Q: What does HSE06 give for neutral gallium on the rhodium site in CoGaRhZn (space group F-43m) (supercell size: 32 atoms)?
A: The density of states within about 0.4 eV of the Fermi level is 0.197 states/eV per atom.

Q: What does TASK give for Mn substituting for Zn (4-fold site) in Zn2TiO4 (space group P4322) (1 in 8)?
A: The net spin moment of the cell is 5 μB and the largest spin moment on one atom is 4.540 μB.

Q: What does PBEsol give for CrHfTa (space group Imma)?
A: The density of states within about 0.4 eV of the Fermi level is 0.992 states/eV per atom.

Q: What does HSE03 give for the (10-10) surface of ScCo2 (space group P63/mmc) (4.1 Å film)?
A: The calculated band gap is 0.00 eV.
In experiments on bulk ScCo2 (MgCu2 type, Fd-3m), the band gap is 0 eV (a metal, no gap).

Q: What does MACE-MPA-0 (machine-learned potential) give for the (0 1 0) face of CdSnO3 (cadmium metastannate) (space group P2_1/m) (d_slab = 6.5 Å)?
A: The surface energy is 0.94 J/m2.

Task: estimate the r2SCAN result for the CoFeMn2(11-20) surface (space group R3m) (d_slab = 3.6 Å).
Answer: net moment 3.22 μB/atom

Q: What does HSE06 give for a neutral Zn vacancy (13-fold site) in HfPdZn4 (space group P4/mmm) (24-atom cell, from the pure elements) (remark: doubtful: it includes the strain energy of another functional's geometry)?
A: The defect formation energy is 1.34 eV.

Q: What does rVV10 give for a tin atom occupying an antimony lattice site (site 1 of 4) in Ge2Sb4Se3Te5 (space group R3m) (with 8.33% tin)?
A: The lattice constant a is 4.250 Å, the lattice constant c is 82.25 Å, the mean distance from the doped site to its 6 nearest neighbours is 3.161 Å and the change in volume per atom is -0.017 %.

Q: What does r2SCAN+SOC give for NiAs-type IrSb?
A: The density of states within about 0.2 eV of the Fermi level is 0.458 states/eV per atom and the mean Fermi velocity is 7.436 10⁵ m/s.

Task: estimate the r2SCAN result for Al2Co4GeSi3 (space group Cm).
Answer: density 6.029 g/cm³, mean distance to the nearest neighbour 2.293 Å, lattice constant a 11.46 Å, lattice constant b 3.918 Å, lattice constant c 6.794 Å and β of the conventional cell 126.3 °

Task: estimate the SevenNet-0 (machine-learned potential) result for neutral rhodium on the zirconium site in GaRhZr4 (space group I422) (24-atom supercell, referenced to the pure elements).
Answer: defect formation energy -0.03 eV

Q: What does LDA give for a neutral interstitial boron atom in Mo2P7Ta3W2 (space group P3m1) (supercell size: 42 atoms)?
A: The density of states within about 0.4 eV of the Fermi level is 0.392 states/eV per atom.

Task: estimate the HSE06 result for the CaPtSi(0 0 1) surface (space group P2_13) (d_slab = 9.5 Å) (remark: doubtful: it includes the strain energy of another functional's geometry).
Answer: surface energy 1.37 J/m2

Task: estimate the r2SCAN50 result for a copper atom occupying a vanadium lattice site in Zn3V2O8 (zinc orthovanadate) (space group Cmce) (1 out of 4).
Answer: net spin moment of the cell 4 μB and largest spin moment on one atom 0.931 μB

Q: What does HSE06 give for C4Mo2TaW (space group P3m1)?
A: The density of states within about 0.4 eV of the Fermi level is 0.267 states/eV per atom.

Task: estimate the r2SCAN result for neutral cobalt on the aluminum site in Al4CoFe2 (space group I4/mmm) (supercell size: 28 atoms) (remark: doubtful).
Answer: spin polarisation near the Fermi level -36.65 %, net spin moment of the cell 11.05 μB and largest spin moment on one atom 1.933 μB